| crystal | system | theory | mean length of the stretching bonds [Å] |
|---|---|---|---|
| α-cristobalite SiO2(101) with 4.9 single silanols per nm² | band of the O-H stretch of weakly hydrogen-bonded OH bonded to Si (the lower in wavenumber of 2 such; one mode per cell) at the reacting site before the step Sn-O-H* + HfCl4 → Sn-O-HfCl3* + HCl (earlier: SnCl4 binds at O-H and loses Cl as HCl, then H2O replaces the grafted group's Cl with OH, releasing HCl (three times)), 1.6 nm² cell | DFT-PBEsol | 0.986 |